Task: estimate the HSE06 result for the point defect Al<sub>Si</sub> (site 1 of 4) in SnSi<sub>4</sub>Ge<sub>5</sub> (space group R3m) (1 out of 16).
Answer: density of states within about 0.4 eV of the Fermi level 0.074 states/eV per atom

Task: estimate the BLYP result for the point defect Nb<sub>Hf</sub> in HfTiGe (space group P4/nmm) (1 out of 8).
Answer: density of states within about 0.4 eV of the Fermi level 0.764 states/eV per atom